Calculated properties

When holes in Ba2Zn2Sb2O (P63/mmc) is calculated with HSE06 + SOC, the thermopower at 300 K for a doping level of 1e+18 cm⁻³ is 292 μV K⁻¹, the thermopower at 300 K for a doping level of 1e+19 cm⁻³ is 129 μV K⁻¹ and the thermopower at 300 K for a doping level of 1e+20 cm⁻³ is 60 μV K⁻¹.
When p-type transport in rhombohedral AlB6O18Sr6Y (R-3) is calculated with r²SCAN + SOC (remark: The holes are so heavy that they may hop rather than move in bands, which the calculation assumes), the thermopower at 300 K for a doping level of 1e+18 cm⁻³ is 791 μV K⁻¹, the thermopower at 300 K for a doping level of 1e+19 cm⁻³ is 592 μV K⁻¹, the thermopower at 300 K for a doping level of 1e+20 cm⁻³ is 394 μV K⁻¹ and the thermopower at 300 K for a doping level of 1e+21 cm⁻³ is 195 μV K⁻¹.
We ran r²SCAN + SOC on p-type transport in tetragonal samarium iridium silicide SmIrSi3 (I4mm) (remark: The undoped crystal's own electrons and holes change the coefficient by 10 μV/K or more up to 10²¹ per cm³ at 300 K, up to 10²¹ at 600 K and up to 10²¹ at 900 K, and the second set's often at heavier doping and lower temperature too. Those values hang on the overlap, and on giving electrons and holes the same relaxation time. In the DFT code and without spin-orbit coupling, HSE06 gives these bands no gap) and found that its thermopower at 300 K for a doping level of 1e+18 cm⁻³ is 2 μV K⁻¹, its thermopower at 300 K for a doping level of 1e+19 cm⁻³ is 2 μV K⁻¹, its thermopower at 300 K for a doping level of 1e+20 cm⁻³ is 2 μV K⁻¹ and its thermopower at 300 K for a doping level of 1e+21 cm⁻³ is 4 μV K⁻¹.
When holes in Ga7AlP8 (F-43m) is calculated with r²SCAN + SOC, the thermopower at 300 K for a doping level of 1e+18 cm⁻³ is 523 μV K⁻¹, the thermopower at 300 K for a doping level of 1e+19 cm⁻³ is 328 μV K⁻¹, the thermopower at 300 K for a doping level of 1e+20 cm⁻³ is 159 μV K⁻¹ and the thermopower at 300 K for a doping level of 1e+21 cm⁻³ is 45 μV K⁻¹.